1. ordered Si0.5Ge0.25Sn0.25 (R3m), at 8 GPa: OFR2 volume 21.7 Å³/atom
2. In5As4Sb (R3m), at 2 GPa: GAM volume 31.0 Å³/atom